zinc-blende AlAs in F4̄3m, point defect Li_Al, charge state -2, free-carrier scattering neglected, defect concentration 1 × 10²⁰ cm⁻³, T = 300 K, RTA / r2SCAN + T-matrix and Boltzmann transport (remark: this method missed its lab check on dopants that give free carriers; the defect's scattering is probably a little low; the change in the bonds probably reaches beyond the atoms calculated) / cut-off frequency below which phonon modes account for 50% of the lattice heat conduction: 1.6 THz / Λph at 50% cumulative κph: 380 nm
zinc-blende AlSb, point defect Te_Sb, charge state +1, free-carrier scattering neglected, defect concentration 1 × 10²⁰ cm⁻³, T = 300 K, RTA / PBEsol (partly with r2SCAN force constants) + T-matrix and Boltzmann transport (remark: the same calculation in r2SCAN missed its lab check on dopants that give free carriers; the defect's scattering is probably a little low) / cut-off frequency below which phonon modes account for 50% of the lattice heat conduction: 1.2 THz / Λph at 50% cumulative κph: 460 nm
2H-AlN, point defect Cl_N, charge state +2, free-carrier scattering neglected, defect concentration 1 × 10²⁰ cm⁻³, T = 300 K, RTA / PBEsol (partly with r2SCAN force constants) + T-matrix and Boltzmann transport (remark: the same calculation in r2SCAN missed its lab check on dopants that give free carriers; the defect's scattering is probably a little low) / cut-off frequency below which phonon modes account for 50% of the lattice heat conduction: 3.1 THz / Λph at 50% cumulative κph: 680 nm
ZnInGaO4 in R3m, Fe on Ga's site, ordered model, charge +1, 4 unpaired electrons, no free-carrier scattering, 1e20 defects/cm³, 300 K, relaxation-time approximation / HSE06 (partly with r2SCAN force constants) + T-matrix and Boltzmann transport (remark: the same calculation in r2SCAN missed its lab check on dopants that give free carriers; the defect's scattering is probably a little low; leaves out scattering by the defect's spin or reorientation; the change in the bonds probably reaches beyond the atoms calculated; the real, disordered material conducts heat much less well) / cut-off frequency below which phonon modes account for 50% of the lattice heat conduction: 1.8 THz / Λph at 50% cumulative κph: 180 nm
β-Si3N4 in P63/m, P on Si's site, charge -1, P relaxed off the site, like an interstitial beside a vacancy, no free-carrier scattering, 1e20 defects/cm³, 300 K, relaxation-time approximation / HSE06 (partly with r2SCAN force constants) + T-matrix and Boltzmann transport (remark: the same calculation in r2SCAN missed its lab check on dopants that give free carriers; the defect's scattering is probably a little low; this method makes the pure crystal's conductivity far too high) / cut-off frequency below which phonon modes account for 50% of the lattice heat conduction: 3.6 THz / Λph at 50% cumulative κph: 370 nm
zinc-blende GeSi in F-43m, La on Ge's site, ordered model, charge -1, La relaxed off the site, like an interstitial beside a vacancy, no free-carrier scattering, 1e20 defects/cm³, 300 K, relaxation-time approximation / PBEsol (partly with r2SCAN force constants) + T-matrix and Boltzmann transport (remark: the same calculation in r2SCAN missed its lab check on dopants that give free carriers; from a small supercell, whose images affect the defect strongly; the real, disordered material conducts heat much less well; rough, as an atom is too loosely held to be harmonic) / cut-off frequency below which phonon modes account for 50% of the lattice heat conduction: 1.1 THz / Λph at 50% cumulative κph: 280 nm
cubic BAs in F4̄3m, point defect Hᵢ, uncharged, spin moment 1 μB per defect, 1e20 defects per cm³, 300 K, single-mode relaxation time approximation / PBEsol (partly with r2SCAN force constants) + T-matrix and Boltzmann transport (remark: the same calculation in r2SCAN missed its lab check; leaves out scattering by the defect's spin or reorientation; from a small supercell, whose images affect the defect strongly; rough, as an atom is too loosely held to be harmonic) / cut-off frequency below which phonon modes account for 50% of the lattice heat conduction: 4.3 THz / Λph at 50% cumulative κph: 230 nm
alpha-Al2O3 in R-3c, Se on O's site, neutral, 1e20 defects/cm³, 300 K, relaxation-time approximation / PBEsol (partly with r2SCAN force constants) + T-matrix and Boltzmann transport (remark: the same calculation in r2SCAN missed its lab check) / cut-off frequency below which phonon modes account for 50% of the lattice heat conduction: 4.2 THz / Λph at 50% cumulative κph: 41 nm
ZB GaAs, point defect F_As, RTA at 300 K, 1×10²⁰ cm⁻³ defects in the +2 charge state, F displaced from the lattice site on relaxation, without phonon–carrier scattering / r2SCAN + T-matrix and Boltzmann transport (remark: this method missed its lab check on dopants that give free carriers; the defect's scattering is probably a little low) / cut-off frequency below which phonon modes account for 50% of the lattice heat conduction: 1.3 THz / Λph at 50% cumulative κph: 150 nm
rock-salt MgO, point defect In_Mg, charge state +1, free-carrier scattering neglected, defect concentration 1 × 10²⁰ cm⁻³, T = 300 K, RTA / HSE06 (partly with r2SCAN force constants) + T-matrix and Boltzmann transport (remark: the same calculation in r2SCAN missed its lab check on dopants that give free carriers; the defect's scattering is probably a little low) / cut-off frequency below which phonon modes account for 50% of the lattice heat conduction: 6.6 THz / Λph at 50% cumulative κph: 25 nm
α-Ga₂O₃ in R3̄c, point defect C_O, charge state +4, off-site C (interstitial–vacancy-like), free-carrier scattering neglected, defect concentration 1×10²⁰ cm⁻³, 300 K, RTA / r2SCAN + T-matrix and Boltzmann transport (remark: this method missed its lab check on dopants that give free carriers; the defect's scattering is probably a little low) / cut-off frequency below which phonon modes account for 50% of the lattice heat conduction: 2.0 THz / Λph at 50% cumulative κph: 46 nm
zinc-blende GaP in F4̄3m, point defect Cu_Ga, charge state -2, free-carrier scattering neglected, defect concentration 1 × 10²⁰ cm⁻³, T = 300 K, RTA / HSE06 (partly with r2SCAN force constants) + T-matrix and Boltzmann transport (remark: the same calculation in r2SCAN missed its lab check on dopants that give free carriers; the defect's scattering is probably a little low; the change in the bonds probably reaches beyond the atoms calculated) / cut-off frequency below which phonon modes account for 50% of the lattice heat conduction: 1.9 THz / Λph at 50% cumulative κph: 810 nm